An O atom (bonded to 1 Ga and 3 Zn; 2.75 Å from the defect) at interstitial H (charge +1; as a hydroxyl; nearest metals Zn at 2.4 Å, Zn at 2.4 Å, Zn at 2.4 Å, Ga at 2.4 Å and In at 2.7 Å) in low-density a-InGaZnO4 model with ρ = 5.53 g·cm⁻³ was studied in DFT (r2SCAN) (remark: not checked against measurements; a learned potential made the glass; without the cell's charged background, about 0.2 eV higher per unit of positive charge; with the core hole its sign may differ), where its initial-state O 1s binding-energy shift (relative to its element's mean in the defect-free film) equals 0.22 eV and its initial-state O 1s binding-energy shift (relative to the same atom without the defect) equals 0.27 eV.